DFT results

formula  space group  system  functional  remark  result  experimental value
Y2Ni4AlSi3  P-4m2  -  DFT-LDA  -  DOS within ~0.2 eV of EF 0.543 states/eV per atom  -
MoCo2Pt  I4/mmm  on the lattice of MoCo2Ni  GGA-PBEsol  -  DOS within ~0.2 eV of EF 1.089 states/eV per atom; mean Fermi velocity ⟨vF⟩ 2.670 10⁵ m/s; spin polarization near EF -9.26 %; maximum site-projected spin moment 0.314 Bohr magnetons  -
Ru3Ni  Pmm2  -1.5% biaxial strain in the (001) plane  vdW-DF-cx  -  DOS within ~0.2 eV of EF 1.030 states/eV per atom; mean Fermi velocity ⟨vF⟩ 3.395 10⁵ m/s  -
GaAl4N2Sb3  R3m  -  r²SCAN  -  DOS within ~0.2 eV of EF 0.155 states/eV per atom  -
ScPt5Sb  P4/mmm  +3.6% uniaxial strain along [100]  PBEsol+SOC  -  DOS within ~0.2 eV of EF 0.162 states/eV per atom  -
Ir3AgCu2Al2  Pmmm  -  AM05  -  DOS within ~0.2 eV of EF 0.436 states/eV per atom  -
LaCr2SiGeC  P4mm  -  GGA-PBEsol  -  DOS within ~0.2 eV of EF 0.673 states/eV per atom; spin polarization near EF 5.83 %; GH 119.1 GPa; VRH Young's modulus 284.2 GPa; elastic stiffness constant C11 353.4 GPa; elastic stiffness constant C12 77.23 GPa  -
Ni3Zn  I4/mmm  -  GGA-PBEsol  doubtful: the average over energy may be far from the value at the Fermi level itself, and can even change the other way  DOS within ~0.2 eV of EF 1.211 states/eV per atom  -
Gd2AgZn  P4/mmm  +2% biaxial strain in the (001) plane  HSE  -  DOS within ~0.2 eV of EF 0.581 states/eV per atom; spin polarization near EF 17.56 %; maximum site-projected spin moment 7.340 Bohr magnetons; energy difference ΔE with respect to the unstrained lattice 5.529 meV atom⁻¹; mean in-plane stress σ∥ (positive = tensile) 1.703 GPa  -
SrZn4Sn  F-43m  -  DFT-LDA  -  DOS within ~0.2 eV of EF 0.451 states/eV per atom  -
Nb  -  -1.6% biaxial strain in the (110) plane  HISS+SOC  -  DOS within ~0.2 eV of EF 1.203 states/eV per atom; mean Fermi velocity ⟨vF⟩ 6.754 10⁵ m/s; energy difference ΔE with respect to the unstrained lattice 5.932 meV atom⁻¹; mean in-plane stress σ∥ (positive = tensile) -3.192 GPa  -
YScAu2Sn2  P3m1  -  r2SCAN+rVV10  doubtful: the average over energy may be far from the value at the Fermi level itself, and can even change the other way  DOS within ~0.2 eV of EF 0.210 states/eV per atom  -
HfWS2Te2  P3m1  -  HSE03  -  DOS within ~0.2 eV of EF 0.197 states/eV per atom  -
Pt3Mg  I4/mmm  -  SCAN  -  DOS within ~0.2 eV of EF 1.130 states/eV per atom; mean Fermi velocity ⟨vF⟩ 2.591 10⁵ m/s  -
ZrTiSi3  Cmmm  -  r²SCAN  -  DOS within ~0.2 eV of EF 0.452 states/eV per atom  -
Co2NiAl3  P3m1  -  DFT-LDA  -  DOS within ~0.2 eV of EF 0.857 states/eV per atom; spin polarization near EF -42.79 %; maximum site-projected spin moment 1.704 Bohr magnetons; magnetocrystalline anisotropy energy (MAE, easy axis positive) 0.030 meV atom⁻¹; volumetric magnetocrystalline anisotropy Kmc (positive for easy axis, negative for easy plane) 0.372 MJ/m³; orbital magnetic moment of the most magnetic element 0.096 Bohr magnetons  -
TaNb2N3  Immm  at 1.5 GPa  WC  -  DOS within ~0.2 eV of EF 0.462 states/eV per atom  -
Ba2Zn7Al  P-4m2  -  PBEsol+SOC  -  DOS within ~0.2 eV of EF 0.692 states/eV per atom  -
ZrAgZn  P-62m  +3.6% shear strain between [0001] and [1-100]  BEEF-vdW  -  DOS within ~0.2 eV of EF 0.851 states/eV per atom; energy difference ΔE with respect to the unstrained lattice 2.618 meV atom⁻¹; σ_shear 1.308 GPa  -
L12 FePt3  Pm-3m  +1.6% uniaxial strain along [111], other dimensions held  GGA-PBEsol  not the ground state  DOS within ~0.2 eV of EF 1.192 states/eV per atom; mean Fermi velocity ⟨vF⟩ 3.013 10⁵ m/s; spin polarization near EF -42.99 %; maximum site-projected spin moment 3.220 Bohr magnetons; energy difference ΔE with respect to the unstrained lattice 4.488 meV atom⁻¹; axial stress under uniaxial loading (tensile positive) 6.292 GPa  unstrained FePt3 (Cu3Au type, Pm-3m): ordered moment = 3.3 μB (for Fe, 0 K, saturation moment)
TaMoRh8  Cmmm  -  r²SCAN  -  DOS within ~0.2 eV of EF 1.033 states/eV per atom  -
BaPt2BiSb  P21/m  -  GGA-PBEsol  doubtful  DOS within ~0.2 eV of EF 0.553 states/eV per atom  -
Zr4C2SO  R-3m  -  DFT-LDA  -  DOS within ~0.2 eV of EF 0.269 states/eV per atom  -
CoNiAs  F-43m  -  r2SCAN+SOC  -  DOS within ~0.2 eV of EF 0.744 states/eV per atom  -